First-principles data

Compound & System & Theory & Density of states within about 0.2 eV of the Fermi level [states/eV per atom] & Mean Fermi velocity [10⁵ m/s] & Energy relative to the unstrained cell [meV/atom] & Mean in-plane stress, positive in tension [GPa] \\
\hline
fluorite-type Al2Cu & +1% (111) biaxial strain, out-of-plane dimension fixed & GGA-PBE & 0.291 & 11.24 & 2.244 & 2.210 \\